With r2SCAN meta-GGA, we obtain for P substituting for O (site 2 of 3) in CsLi2H3O3 in P21/m (8.33% P) a total spin moment ms of the cell of 1 Bohr magnetons and a largest local spin magnetic moment μ_spin of 0.114 Bohr magnetons.
With r2SCAN meta-GGA, we obtain for the (100) surface of TlInF3 in I4/mmm (4.3 Å film) an EA of 2.81 eV.
Calculations on the MgMo2Si2(100) surface in P4/mbm, tetragonal (13.2-Å-thick slab) with r2SCAN meta-GGA yield a surface energy per unit area of 2.61 J m⁻².
Calculations on the point defect P(S) (site 3 of 3) in Y3MnAlS7 in P6_3, hexagonal (substitution level 1/14) with r2SCAN meta-GGA (remark: not the ground state) yield a cell length a of 9.682 Å, a length of lattice vector c of 6.157 Å, an average bond length at the dopant site (5 nearest neighbors) of 2.703 Å and a per-atom volume change ΔV/V0 of -0.296 %.
With r2SCAN meta-GGA, we obtain for Be4Hg2Zn2Te5Se3 in Cm, monoclinic a mean atomic volume of 25.0 A^3/atom.
Calculations on a neutral Cd vacancy in MgCdZnS3 in Cm (36-atom cell) with r2SCAN meta-GGA yield a total spin moment ms of the cell of 2 Bohr magnetons and a largest local spin magnetic moment μ_spin of 0.354 Bohr magnetons.
Calculations on the ZrBi(001) surface in P2_13, cubic (11.5-Å-thick slab) with r²SCAN+rVV10+SOC (remark: doubtful: it includes the strain energy of another functional's geometry) yield a surface energy per unit area of 1.14 J m⁻².
With r²SCAN+rVV10+SOC, we obtain for the point defect Pb(Ge) in perovskite ZnGeO3 in Pnma, orthorhombic (substitution level 1/8) a substitution energy E_sub of 3.72 eV.
Calculations on ScZr2Al3 in Imma, orthorhombic with r2SCAN meta-GGA yield a mean atomic volume of 19.2 A^3/atom.
With HSE06 hybrid DFT, we obtain for the ScVSb(001) surface in Pnma, orthorhombic (12.6-Å-thick slab) a mean density of states in a window of roughly ±0.2 eV centred on EF of 0.456 states/eV per atom.
With r2SCAN meta-GGA, we obtain for the (010) surface of LiAuS2 in C2/m (12.4 Å film) an EA of 4.38 eV.
With HSE06 hybrid DFT, we obtain for TiNiCu4Al2 in Pmmm, orthorhombic a mean density of states in a window of roughly ±0.4 eV centred on EF of 0.398 states/eV per atom.
With HSE06 hybrid DFT, we obtain for the Lu2TlF7(100) surface in Cmmm, orthorhombic (6.9-Å-thick slab) a calculated energy band gap of 6.70 eV.
With HSE06 hybrid DFT, we obtain for the point defect Ca(Y) in Mg2YAu in F-43m, cubic (substitution level 1/8) a mean density of states in a window of roughly ±0.4 eV centred on EF of 0.412 states/eV per atom.
With DFT (PBEsol), we obtain for the Pb4CdS3Se2(100) surface in I4mm, tetragonal (4.2-Å-thick slab) an EA of 3.43 eV.
With DFT-LDA, we obtain for P substituting for Se (site 2 of 2) in Ge3Se2Te in P3m1 (1 in 8) (remark: doubtful: it includes the strain energy of another functional's geometry) a substitution energy E_sub of 0.81 eV.